First-principles data

* orthorhombic Sc2CuSn6 (space group Cmmm): r²SCAN elastic constant (C44) 39.2 GPa, elastic constant (C55) 43.9 GPa, elastic constant (C66) 42.1 GPa